DFT results

Compound  Symmetry  Case  Method  Remark  Result
ordered Mg$_{0.5}$Zn$_{0.5}$O(11$\bar{2}$0) slab  R$\bar{3}$m, No. 166  4.6 Å thick  GGA-PBE  -  mean nearest-neighbour distance 2.033 Å; slab thickness between the outermost nuclei 2.954 Å; minimum atomic pair distance r$_{min}$ 2.006 Å
ordered In$_{0.6}$Ga$_{0.4}$As(100) slab  I$\bar{4}$m2, No. 119  6.4 Å thick  GGA-PBE  -  mean nearest-neighbour distance 2.583 Å; slab thickness between the outermost nuclei 4.886 Å; minimum atomic pair distance r$_{min}$ 2.494 Å
rhombohedral CrCl$_3$  R$\bar{3}$, No. 148  isolated sheet, 2-layer slab  rev-vdW-DF2  -  mean nearest-neighbour distance 2.342 Å; out-of-plane distance between the outermost atoms 8.419 Å; mean interlayer spacing ⟨d⟩ 5.752 Å
Al$_2$CuRu(110) slab  P4/mmm, No. 123  4.3 Å thick  GGA-PBEsol  -  mean nearest-neighbour distance 2.542 Å; slab thickness between the outermost nuclei 2.312 Å; minimum atomic pair distance r$_{min}$ 2.524 Å
NiRuSi$_2$(110) slab  P4/mmm, No. 123  4.1 Å thick  GGA-PBEsol  -  mean nearest-neighbour distance 2.402 Å; slab thickness between the outermost nuclei 2.069 Å; minimum atomic pair distance r$_{min}$ 2.382 Å
alpha-cristobalite SiO$_2$(100) slab  -  10.1 Å thick  r²SCAN  -  mean nearest-neighbour distance 1.575 Å; slab thickness between the outermost nuclei 8.693 Å; minimum atomic pair distance r$_{min}$ 1.524 Å
NiFeB$_2$(010) slab  Pmc2$_1$, No. 26  7.8 Å thick  GGA-PBEsol  doubtful  mean nearest-neighbour distance 1.913 Å; slab thickness between the outermost nuclei 6.601 Å; minimum atomic pair distance r$_{min}$ 1.707 Å
Sn$_5$MgO$_6$  Cm, No. 8  isolated sheet, 1-layer-thick film  PBE+D3(BJ)  -  mean nearest-neighbour distance 2.135 Å; out-of-plane distance between the outermost atoms 2.398 Å; lattice parameter a 5.446 Å; lattice parameter b 16.30 Å
SnPbTe$_2$(110) slab  P4/mmm, No. 123  19.4 Å thick  GGA-PBE  -  mean nearest-neighbour distance 3.116 Å; slab thickness between the outermost nuclei 16.50 Å; minimum atomic pair distance r$_{min}$ 3.029 Å
rutile CrO$_2$(100) slab  P4$_2$/mnm, No. 136  11.0 Å thick  GGA-PBEsol  -  mean nearest-neighbour distance 1.839 Å; slab thickness between the outermost nuclei 10.62 Å; minimum atomic pair distance r$_{min}$ 1.758 Å
AlCoRu(100) slab  I4mm, No. 107  5.7 Å thick  GGA-PBEsol  -  mean nearest-neighbour distance 2.462 Å; slab thickness between the outermost nuclei 4.131 Å; minimum atomic pair distance r$_{min}$ 2.447 Å
PdNa$_2$C$_2$(11$\bar{2}$0) slab  P$\bar{3}$m1, No. 164  8.9 Å thick  r²SCAN  -  mean nearest-neighbour distance 1.895 Å; slab thickness between the outermost nuclei 6.452 Å; minimum atomic pair distance r$_{min}$ 1.263 Å
GaBP2  P3m1  (11-20) surface, 3.5 Å film  GGA-PBEsol  -  mean nearest-neighbour distance 1.972 Å; slab thickness between the outermost nuclei 2.439 Å; minimum atomic pair distance r$_{min}$ 1.862 Å
bcc Fe  Im-3m  (110) surface, 6.0 Å film  GGA-PBE  -  mean nearest-neighbour distance 2.454 Å; slab thickness between the outermost nuclei 4.040 Å; minimum atomic pair distance r$_{min}$ 2.454 Å
SnCuAg(001) slab  I4/mmm, No. 139  19.2 Å thick  GGA-PBE  -  mean nearest-neighbour distance 2.749 Å; slab thickness between the outermost nuclei 16.68 Å; minimum atomic pair distance r$_{min}$ 2.709 Å
VLiCs$_2$S$_4$(100) slab  Fddd, No. 70  4.4 Å thick  GGA-PBEsol  -  mean nearest-neighbour distance 2.467 Å; slab thickness between the outermost nuclei 4.135 Å; minimum atomic pair distance r$_{min}$ 2.076 Å